When HfO6Pb2Ta (No. 123) (biaxial ε∥ = -0.5%, (001) plane) is calculated with PET-OMAD-S (machine-learned potential), the energy relative to the unstrained cell is 0.819 meV/atom and the mean in-plane stress, positive in tension is -1.965 GPa.

When RbBr (Pm-3m) is calculated with HSE06@PBE, the calculated band gap is 5.66 eV. Experiment gives RbBr (rock salt, Fm-3m) a band gap of 7.2 eV (mostly low-temperature values).

When SbAs (R3m) (+4.5% shear strain between [11-20] and [0001]) is calculated with DFT-PBEsol, the density of states within about 0.2 eV of the Fermi level is 0.089 states/eV per atom, the energy relative to the unstrained cell is 7.430 meV/atom and the shear stress is 2.077 GPa.

When MoPtS6Sn (No. 156) is calculated with DFT-PBE, the density of states within about 0.2 eV of the Fermi level is 0.170 states/eV per atom.

We ran PBE+D4 on cubic F2Sr (No. 225) (external pressure of 6 GPa) (remark: without LO-TO splitting) and found that its highest zone-center phonon frequency is 315 cm-1. As measured, F2Sr (fluorite, Fm-3m) at ambient pressure has a highest zone-centre phonon of 383 cm⁻¹ (300 K).

We ran PBE0@PBE on CHf (No. 186) (biaxial ε∥ = -0.5%, (0001) plane) and found that its calculated smallest direct gap is 2.215 eV.

When GeO6Si2 (No. 5) (uniaxial strain ∥ [100]: +1.2%) is calculated with DFT-PBE, the energy relative to the unstrained cell is 0.343 meV/atom and the uniaxial stress, positive in tension is 0.815 GPa.

We ran DFT (LDA) on a free-standing 2D crystal of IPZr (biaxial strain ε∥ = +2%) (remark: doubtful) and found that its electron affinity is 4.94 eV.